First-principles data

With r²SCAN, we obtain for Ag2Zn2Al intermetallic (space group C2/c) a mean Bader charge (Ag) of -0.53 e, a mean Bader charge (Zn) of 0.05 e and a mean Bader charge (Al) of 0.96 e.